tetragonal Sr<sub>2</sub>MgPt<sub>4</sub>Si<sub>3</sub> [P-4m2] by r²SCAN -> 4d-projected local density of states at the Fermi level per eV per strontium atom 0.54, 5d-projected local density of states at the Fermi level per eV per platinum atom 0.34, 3p-projected local density of states at the Fermi level per eV per silicon atom 0.65
monoclinic Y<sub>4</sub>RhTe<sub>2</sub>S [P2/m] by r²SCAN+rVV10 -> 4d-projected local density of states at the Fermi level per eV per yttrium atom 0.82, 4d-projected local density of states at the Fermi level per eV per rhodium atom 0.22, 5s-projected local density of states at the Fermi level per eV per tellurium atom 0.010, 5p-projected local density of states at the Fermi level per eV per tellurium atom 0.11, 3p-projected local density of states at the Fermi level per eV per sulfur atom 0.063
orthorhombic CrAu<sub>6</sub>Al<sub>2</sub> [Fmmm] by r²SCAN -> 3d-projected local density of states at the Fermi level per eV per chromium atom 0.48, 5d-projected local density of states at the Fermi level per eV per gold atom 0.057, 3p-projected local density of states at the Fermi level per eV per aluminum atom 0.24
monoclinic Ba<sub>8</sub>InSn<sub>2</sub> [C2/m] by r²SCAN -> 5d-projected local density of states at the Fermi level per eV per barium atom 0.33, 5s-projected local density of states at the Fermi level per eV per indium atom 0.012, 5p-projected local density of states at the Fermi level per eV per indium atom 0.22, 5s-projected local density of states at the Fermi level per eV per tin atom 0.015, 5p-projected local density of states at the Fermi level per eV per tin atom 0.059
BaAu9Bi2 [R-3m] by r²SCAN -> 5d-projected local density of states at the Fermi level per eV per barium atom 0.46, 5d-projected local density of states at the Fermi level per eV per gold atom 0.078, 6s-projected local density of states at the Fermi level per eV per bismuth atom 0.029, 6p-projected local density of states at the Fermi level per eV per bismuth atom 0.60
trigonal Nb<sub>10</sub>Ga<sub>6</sub>N [P-31m] by r²SCAN -> 4d-projected local density of states at the Fermi level per eV per niobium atom 0.55, 4s-projected local density of states at the Fermi level per eV per gallium atom 0.010, 4p-projected local density of states at the Fermi level per eV per gallium atom 0.093, 2p-projected local density of states at the Fermi level per eV per nitrogen atom 0.017
monoclinic Ca<sub>2</sub>MgTaO<sub>6</sub> [P2<sub>1</sub>/c] by r²SCAN -> 3d-projected local density of states at the Fermi level per eV per calcium atom 0.059, 5d-projected local density of states at the Fermi level per eV per tantalum atom 0.021, 2p-projected local density of states at the Fermi level per eV per oxygen atom 0.94
rhombohedral PbSn<sub>2</sub>As<sub>2</sub> [R-3m] by r²SCAN+rVV10 -> 6s-projected local density of states at the Fermi level per eV per lead atom 0.020, 6p-projected local density of states at the Fermi level per eV per lead atom 0.34, 5s-projected local density of states at the Fermi level per eV per tin atom 0.079, 5p-projected local density of states at the Fermi level per eV per tin atom 0.18, 4s-projected local density of states at the Fermi level per eV per arsenic atom 0.043, 4p-projected local density of states at the Fermi level per eV per arsenic atom 0.14
tetragonal Hf<sub>5</sub>VSi<sub>4</sub> [P4/m] by r²SCAN -> 5d-projected local density of states at the Fermi level per eV per hafnium atom 0.50, 3d-projected local density of states at the Fermi level per eV per vanadium atom 0.80, 3p-projected local density of states at the Fermi level per eV per silicon atom 0.063
monoclinic La<sub>5</sub>Ni<sub>2</sub>Au<sub>5</sub> [C2/m] by r²SCAN -> 5d-projected local density of states at the Fermi level per eV per lanthanum atom 0.86, 4f-projected local density of states at the Fermi level per eV per lanthanum atom 0.094, 3d-projected local density of states at the Fermi level per eV per nickel atom 0.39, 5d-projected local density of states at the Fermi level per eV per gold atom 0.063
Y3AgCd3Ga2 [P-62m] by r²SCAN -> 4d-projected local density of states at the Fermi level per eV per yttrium atom 0.61, 4d-projected local density of states at the Fermi level per eV per silver atom 0.025, 4d-projected local density of states at the Fermi level per eV per cadmium atom 0.010, 4s-projected local density of states at the Fermi level per eV per gallium atom 0.008, 4p-projected local density of states at the Fermi level per eV per gallium atom 0.34
Cs3Pb2Cl9 [P-3m1] by r²SCAN+rVV10 -> 6s-projected local density of states at the Fermi level per eV per lead atom 0.089, 6p-projected local density of states at the Fermi level per eV per lead atom 0.010, 3p-projected local density of states at the Fermi level per eV per chlorine atom 0.046